First-principles data

## wurtzite aluminum nitride, titanium-yttrium pair (Ti_Al–Y_Al), charge -1, spin 1, about Cs symmetry, nucleus: Al with 4 N at 1.85 to 1.92 Å, 2.87 Å from the atom with the most spin, mean of 2 alike
HSE06 results
remark: the isotropic part lacks core polarization
principal ²⁷Al hyperfine coupling of smallest magnitude: 4.92 MHz
aluminum-27 A-tensor principal value ranked second by magnitude: 5.25 MHz
²⁷Al principal hyperfine constant A_ii (largest in magnitude): 6.37 MHz

## alpha-alumina, cobalt on the aluminum site, charge -2, spin 1, about C3 symmetry, nucleus: Al with 6 O at 1.77 to 2.02 Å, 3.18 Å from the atom with the most spin, mean of 3 alike
HSE06 results
remark: the isotropic part lacks core polarization
principal ²⁷Al hyperfine coupling of smallest magnitude: 0.58 MHz
aluminum-27 A-tensor principal value ranked second by magnitude: -1.23 MHz
²⁷Al principal hyperfine constant A_ii (largest in magnitude): -1.33 MHz